We ran r2SCAN meta-GGA on Al6AsP5 in P31m (remark: doubtful: it includes the strain energy of another functional's geometry) and found that its mixing energy relative to AlP and AlAs in the P63mc structure is 2.091 meV atom⁻¹.